Mg₂Ir₂Ga [P4/mbm] by r2SCAN => absolute value of eQV_zz/h at the iridium nucleus 147 MHz, highest Ir NQR frequency 79.1 MHz
Y₂Ir₂Al [Immm], 193Ir nuclear gamma resonance (NGR) spectrum by r2SCAN => QS(Ir) -6.43 mm/s, Ir-site Vzz -39.0 ×10²¹ V/m², iridium electric field gradient (EFG) asymmetry parameter 0.65
CrFeAl12 [Amm2] by r2SCAN => Weiss constant θ -182 K, magnon band width 199 meV
BaPdO₃ [P6₃cm], absolute temperature 300 K by r2SCAN => cutoff frequency for 50% of the phonon heat transport 204 cm^-1, cutoff frequency for 90% of the phonon heat transport 329 cm^-1
Ti₃MnN [Cmcm] by r2SCAN + spin-orbit coupling => orbital moment μL of Mn for spins parallel to [1 0.35 0] 0.007 μB, orbital moment μL of Mn for spins parallel to [1 −0.21 0] 0.009 μB
SrPdZn [P63/mmc] by r2SCAN => visible light transmittance of a 10 nm film 36 %
Zr₂V₃Fe [R-3m] by r2SCAN + spin-orbit coupling => MAE density -0.84 MJ/m³, MCA energy -0.13 meV per magnetic atom
cristobalite-type BPO4 [I-4], interstitial Cu by HSE06 (remark: further charges may be stable) => (+/-) transition level above the valence band 6.51 eV, (+/-) transition level below the conduction band 3.00 eV
Na2AuSn3 [P63/mmc] by r2SCAN => Au-site Vzz 35.1 ×10²¹ V/m², gold electric field gradient (EFG) asymmetry parameter 0.00, absolute value of eQV_zz/h at the gold nucleus 464 MHz, highest Au NQR frequency 232 MHz
ordered Ba₁.₅Ca₀.₅Si [Ibam], barium monovacancy, 4a site at (0, 0, 0.25) by HSE06 => acceptor ionization energy (0/-) 0.00 eV, (0/-) acceptor level below the conduction band 0.34 eV, (-/2-) double acceptor level above the valence band 0.02 eV, (-/2-) double acceptor level below the conduction band 0.33 eV
KIr(PO4)2 [C2/m] by r2SCAN => theoretical band gap in the presence of spin-orbit coupling 0.26 eV
CrBON [Pmc2₁] by r2SCAN + spin-orbit coupling => Cr orbital moment for magnetization along the a axis -0.015 μB
Gd₂.₆₆₇Y₀.₃₃₃GaO₆ [Cmc2₁], random-alloy phase by r2SCAN => enthalpy of mixing 0.7 meV atom⁻¹, net spin magnetic moment per atom 0.00 Bohr magnetons per atom
CaMg₆Ga [Amm2] by r2SCAN => ⟨q_Bader⟩(Mg) 0.23 e
ordered Cd₀.₇₅Zn₀.₂₅S [P-43m], interstitial cadmium by r2SCAN with HSE06 band edges (remark: further charges may be stable) => (2+/+) double donor level above the valence band 2.21 eV, (2+/+) double donor level below the conduction band 0.12 eV, (+/0) donor level above the valence band 2.30 eV, donor ionization energy (+/0) 0.03 eV
Rb₂CuAuI₆ [C2/m], 197Au nuclear gamma resonance (NGR) spectrum by r2SCAN+rVV10 => QS(Au) 0.80 mm/s, Au-site Vzz 7.58 ×10²¹ V/m², gold electric field gradient (EFG) asymmetry parameter 0.08